* a-HfO$_2$ with a surface OH coverage of 6.7 per nm², reaction O-H* + HfCp(OMe)3 → O-Hf(C5H5)(OMe)2* + MeOH (HfCp(OMe)3 = (cyclopentadienyl)trimethoxohafnium) at a full inhibitor layer of aniline (bound by aniline + OH* → C6H6N* + H2O; 4.2 per nm²), lateral cell area: 1.19 nm²: r²SCAN+rVV10 (remark: a surface atom is drawn up, over an unknown barrier; an unconfirmed saddle; one patch of a glass that a learned potential made) Bader charge on the reacting H atom in the transition state 0.62 e, Bader charge on the reacting Hf atom in the transition state 2.53 e